Simulation summary

We ran r²SCAN+rVV10 on HBr adsorbed on the clean Nb(110) surface (coverage 0.81 per nm², reacted: split into Br (on Nb) and H (on Nb), 1 Br-H bond opened) (remark: this method missed its lab check; other products may be lower) and found that its reactive adsorption energy relative to the gas-phase molecule (negative = exothermic) is -4.07 eV.
When CF2 adsorbed on hydroxylated α-Al2O3(0001), with 5.1 terminal OH and 5.1 bridging OH per nm² (coverage 0.73 per nm², reacted: CHF2 (with H from the surface, on O)) is calculated with ωB97M-V//r²SCAN+rVV10 (remark: not checked against measurements; other products may be lower), the reactive adsorption energy relative to the gas-phase molecule (negative = exothermic) is -2.99 eV.
When TaCl₅ on pristine rutile-type TiO₂(110) (coverage 0.87 per nm², reacted: split into TaCl4 (on O and Ti) and Cl (on Ti), 1 Ta-Cl bond opened) is calculated with HSE06-D3//r²SCAN+rVV10 (remark: not checked against measurements; depends on the slab's thickness; other products may be lower), the reactive adsorption energy relative to the gas-phase molecule (negative = exothermic) is -3.03 eV.
When SiH₃(NiPr₂) adsorbed on a bare Cu₂O(111) slab (coverage 0.81 per nm², reacted: split into SiC6H16N (on Cu and O) and H (on Cu), 1 Si-H bond opened) is calculated with HSE06-D3//r²SCAN+rVV10 (remark: not checked against measurements; other products may be lower), the reactive adsorption energy relative to the gas-phase molecule (negative = exothermic) is -2.92 eV.